First-principles data

| compound | space group | case | theory | result |
|---|---|---|---|---|
| Zr2V3Ir | R-3m | - | BEEF-vdW | density of states within about 0.4 eV of the Fermi level 0.942 states/eV per atom |
| tetragonal yttrium manganese nickel phosphide (Y2MnNi4P3) | P-4m2 | V_{P}^× (4-fold site), cell size N_atoms = 40 | PBEsol | density of states within about 0.4 eV of the Fermi level 0.684 states/eV per atom; spin polarisation near the Fermi level 0.23 %; net spin moment of the cell 12.98 μB; largest spin moment on one atom 2.912 μB |